First-principles data

r²SCAN with half a core hole run on InGaZnO4 (amorphous, quench rate = 3 K/ps), O atom (neighbours Ga at 1.88 Å (which has 4 O), Ga at 1.90 Å (4 O), In at 2.24 Å (5 O), Zn at 2.45 Å (5 O)), melt-quench model no. 1, without defects, 1 eV smearing, energy calibration from the experimental ZnO peak position (remark: such values missed their lab check; a learned potential made the glass) finished: peak energy of the O K-edge absorption (5th of 5 peaks) = 545.7 eV